Simulation summary

## a free-standing (001) film of 6 cation layers cut from tetragonal (P42/nmc) HfO2, indexed on a 3.6 × 3.6 × 5.2 Å cell, with 4 H2O taken up on each face per 25 Å² cell
r2SCAN+rVV10 results
remark: not checked against measurements; the film left that phase as it relaxed, and what it became depends on the search
surface excess energy per unit area relative to the parent crystal and gaseous H2O at 0 K, averaged over both sides: -1.403 J m-2
energy measured from the monoclinic (P21/c) bulk and a reservoir of free H2O at 0 K: -243.3 meV per cation

## substrate-free Hf0.5Zr0.5O2 film with a thickness of 6 cation layers, cut parallel to the (001) plane of the polar Pca21 crystal, polar axis ∥ c, alternating Hf/Zr planes, 1 NH3 added per face per 26 Å², +/− faces from as-cut P
PBEsol on r2SCAN+rVV10 geometries results
remark: not checked against measurements; the film left that phase as it relaxed, and what it became depends on the search
surface excess energy per unit area relative to the parent crystal and gaseous NH3 at 0 K, averaged over both sides: 0.752 J m-2
energy measured from the monoclinic (P21/c) bulk and a reservoir of free NH3 at 0 K: 262.7 meV per cation

## substrate-free ZrO2 film with a thickness of 5 cation layers, cut parallel to the (001) plane of the polar Pca21 crystal, polar axis [001], no adsorbates, faces labeled by the initial (as-cut) polarization direction
HSE06 on r2SCAN+rVV10 geometries results
remark: not checked against measurements; the film left that phase as it relaxed, and what it became depends on the search
surface excess energy per unit area relative to the parent crystal, averaged over both sides: 1.656 J m-2
energy with respect to the bulk monoclinic (P21/c) phase: 614.5 meV per cation
E_vac at the face with positive polarisation charge referenced to E_vac at the face with negative polarisation charge: -0.28 eV